DFT results

adsorbed atomic N on (2×1) Ge(100) in which every dimer has one SH at one end and one H at the other, the SH ends all on the same side of the row (coverage 0.78 per nm², reacted: NH2 (with H2 from the surface, on Ge)) was studied in r2SCAN+rVV10 (remark: not checked against measurements; other products may be lower), where its reactive adsorption energy from the gas (negative if exothermic) equals -4.50 eV.
Within RPBE, F2 adsorbed on bare Cu(100) (coverage 0.99 per nm², reacted: split into 2 × F (on Cu), 1 F-F bond opened) (remark: the same calculation in r2SCAN+rVV10 missed its lab check) is found to have a reactive adsorption energy from the gas (negative if exothermic) of -5.60 eV.
O₃ adsorbate on NH₂-modified α-cristobalite SiO₂(101) (NH₂: 4.9 nm⁻²) (coverage 0.61 per nm², reacted: split into NOH2 (with NH2 from the surface, unbound) and O2 (on Si), 1 O-O bond opened) was studied in r2SCAN+rVV10 (remark: not checked against measurements; the surface is metastable, as it has a lower form; other products may be lower), where its reactive adsorption energy from the gas (negative if exothermic) equals -1.33 eV.
H₂O₂ at the mono-Cl-terminated Si(111) surface, one Cl per topmost Si (coverage 0.87 per nm², reacted: split into OH2 (unbound) and O (on Si), 1 O-O and 1 O-H bonds opened and 1 O-H bond formed) was studied in r2SCAN+rVV10 (remark: not checked against measurements; other products may be lower), where its reactive adsorption energy from the gas (negative if exothermic) equals -4.42 eV.
Within RPBE-D3//r2SCAN+rVV10, NF₃/Cu₂O(111), clean surface (coverage 0.81 per nm², reacted: split into NO (with O from the surface, unbound) and 3 × F (on Cu), 3 F-N bonds opened) (remark: not checked against measurements; other products may be lower) is found to have a reactive adsorption energy from the gas (negative if exothermic) of -3.55 eV.
NF₃ on the unhydroxylated clean wz-ZnO(101̄0) surface (coverage 0.75 per nm², reacted: split into NF (on O) and 2 × F (on Zn), 2 F-N bonds opened) was studied in HSE06-D3//r2SCAN+rVV10 (remark: not checked against measurements; other products may be lower), where its reactive adsorption energy from the gas (negative if exothermic) equals -2.66 eV.
WF₆ on hydroxylated MgO(111) (13.1 μ-OH per nm²) (coverage 1.09 per nm², reacted: split into WOF5 (with O from the surface, unbound) and F (on Mg), 1 W-F bond opened) was studied in RPBE-D3//r2SCAN+rVV10 (remark: not checked against measurements; other products may be lower), where its reactive adsorption energy from the gas (negative if exothermic) equals -2.28 eV.
Within rev-vdW-DF2//r2SCAN+rVV10, HBr adsorbed on GaAs(110), with one OH on each top Ga and one H on each top As (coverage 0.74 per nm², reacted: split into Br (on Ga) and H (on O), 1 Br-H bond opened) (remark: not checked against measurements; the surface is metastable, as it has a lower form; other products may be lower) is found to have a reactive adsorption energy from the gas (negative if exothermic) of -1.29 eV.
Within HSE06-D3//r2SCAN+rVV10, EtOH adsorbed on bare 4H-SiC(11-20) (coverage 0.93 per nm², reacted: split into C2H5O (on Si) and H (on C), 1 O-H bond opened) (remark: the same calculation in r2SCAN+rVV10 missed its lab check; other products may be lower) is found to have a reactive adsorption energy from the gas (negative if exothermic) of -3.48 eV.
pyridine adsorbed on GaN(0001), with H on three in four of the top Ga atoms (coverage 0.95 per nm², reacted: C5H7N (with H2 from the surface, on Ga)) was studied in ωB97M-V//r2SCAN+rVV10 (remark: not checked against measurements; the slab has an unscreened polarization field; other products may be lower), where its reactive adsorption energy from the gas (negative if exothermic) equals -1.90 eV.
PH3 adsorbed on bare Ru(10-10) (coverage 1.09 per nm², reacted: split into PH (on Ru) and 2 × H (on Ru), 2 P-H bonds opened) was studied in RPBE (remark: the same calculation in r2SCAN+rVV10 missed its lab check; other products may be lower), where its reactive adsorption energy from the gas (negative if exothermic) equals -2.92 eV.
SiH(NMe2)3 adsorbed on fluorinated rutile TiO2(110), with 5.2 terminal F and 5.2 bridging F per nm² (coverage 0.87 per nm², reacted: SiC6H19N3F (with F from the surface, unbound), 1 Si-H bond opened and 1 N-H bond formed) was studied in rev-vdW-DF2//r2SCAN+rVV10 (remark: not checked against measurements; electrons probably enter the slab's conduction band, so it's sensitive to the cell and method; depends on the slab's thickness; the surface is metastable, as it has a lower form; other products may be lower), where its reactive adsorption energy from the gas (negative if exothermic) equals -3.17 eV.
Within ωB97M-V//r2SCAN+rVV10, atomic N on AlN(0001) with three OH and one H₂O per four top Al atoms (coverage 1.00 per nm², reacted: NH (with H from the surface, on O)) (remark: not checked against measurements; the slab has an unscreened polarization field; the surface is metastable, as it has a lower form; other products may be lower) is found to have a reactive adsorption energy from the gas (negative if exothermic) of -1.71 eV.
CF₂ adsorbate on hydroxylated monoclinic ZrO₂(1̄11) with surface densities of 2.3 nm⁻² terminal OH, 2.3 nm⁻² bridging OH and 2.3 nm⁻² H₂O (coverage 0.75 per nm², reacted: CHF2 (with H from the surface, on O and Zr)) was studied in ωB97M-V//r2SCAN+rVV10 (remark: not checked against measurements; other products may be lower), where its reactive adsorption energy from the gas (negative if exothermic) equals -3.21 eV.
Within rev-vdW-DF2//r2SCAN+rVV10, SiMe3Cl adsorbed on bare tetragonal SrTiO3(001), TiO2-ended (coverage 0.83 per nm², reacted: split into SiC3H9 (on O and Ti) and Cl (on Ti), 1 Si-Cl bond opened) (remark: not checked against measurements; the real surface's reconstruction is left out; other products may be lower) is found to have a reactive adsorption energy from the gas (negative if exothermic) of -1.79 eV.
Within RPBE-D3//r2SCAN+rVV10, acetylacetone (enol) adsorbed on bare rutile GeO2(110) (coverage 0.93 per nm², reacted: split into C5H7O2 (on Ge) and H (on O), 1 O-H bond opened) (remark: depends on the slab's thickness; other products may be lower) is found to have a reactive adsorption energy from the gas (negative if exothermic) of -1.75 eV.
Within rev-vdW-DF2//r2SCAN+rVV10, GeH₄ adsorbate on bixbyite In₂O₃(111) bearing 3.4 bridging F per nm² from fluorination (coverage 0.56 per nm², reacted: split into GeH3 (on O) and H (on O), 1 Ge-H bond opened) (remark: not checked against measurements; electrons probably enter the slab's conduction band, so it's sensitive to the cell and method; other products may be lower) is found to have a reactive adsorption energy from the gas (negative if exothermic) of -1.10 eV.
Within r2SCAN+rVV10, acetic acid adsorbed on bare amorphous Al2O3 (coverage 0.90 per nm², reacted: split into C2H3O2 (on Al) and H (on O), 1 O-H bond opened) (remark: not checked against measurements; one small patch, and a learned potential made the glass; other products may be lower) is found to have a reactive adsorption energy from the gas (negative if exothermic) of -2.47 eV.
Within RPBE-D3//r2SCAN+rVV10, HCOOH adsorbed on hydroxylated β-Ga₂O₃(010) with 5.8 terminal OH and 5.8 bridging OH per nm² (coverage 0.73 per nm², reacted: split into CHO2 (on Ga) and H (on O), 1 O-H bond opened) (remark: not checked against measurements; other products may be lower) is found to have a reactive adsorption energy from the gas (negative if exothermic) of -1.07 eV.
NbCl₅ on the bare CoSi₂(111) surface, terminated by a complete Si-Co-Si trilayer (coverage 0.91 per nm², reacted: split into NbCl3 (on Co and Si) and 2 × Cl (on Si), 2 Nb-Cl bonds opened) was studied in rev-vdW-DF2 (remark: not checked against measurements; other products may be lower), where its reactive adsorption energy from the gas (negative if exothermic) equals -2.57 eV.
Within r2SCAN+rVV10, Sn(NMe2)4 adsorbed on fluorinated rutile SnO2(110), with 4.7 terminal F and 4.7 bridging F per nm² (coverage 0.78 per nm², reacted: its Sn on 2 F, rearranged, and in the adsorbate 1 Sn-N bond opened and 1 N-N bond formed) (remark: not checked against measurements; electrons probably enter the slab's conduction band, so it's sensitive to the cell and method; depends on the slab's thickness; other products may be lower) is found to have a reactive adsorption energy from the gas (negative if exothermic) of -2.17 eV.
Cl₂ adsorbate on the Ti-terminated face of bare TiN(111) (coverage 1.08 per nm², reacted: split into 2 × Cl (on Ti), 1 Cl-Cl bond opened) was studied in rev-vdW-DF2 (remark: the same calculation in r2SCAN+rVV10 missed its lab check), where its reactive adsorption energy from the gas (negative if exothermic) equals -7.84 eV.
BCl3 adsorbed on bare β-Si3N4(10-10) (coverage 0.76 per nm², reacted: split into BCl2 (on N) and Cl (on Si), 1 B-Cl bond opened) was studied in HSE06-D3//r2SCAN+rVV10 (remark: not checked against measurements; other products may be lower), where its reactive adsorption energy from the gas (negative if exothermic) equals -4.67 eV.
SiHMe3 adsorbed on bare monoclinic HfO2(001) (coverage 0.95 per nm², reacted: split into SiC3H9 (on Hf and O) and H (on Hf), 1 Si-H bond opened) was studied in RPBE-D3//r2SCAN+rVV10 (remark: not checked against measurements; the surface is metastable, as it has a lower form; other products may be lower), where its reactive adsorption energy from the gas (negative if exothermic) equals -1.66 eV.